2H-molybdenum disulfide, N$_{\mathrm{S}}$-Se$_{\mathrm{S}}$ associate, 2H, lattice at experimental values, defect charge 0, symmetry C1 by DFT-HSE06 → mean N–Mo distance (defect N to 3 Mo neighbours) 1.994 Å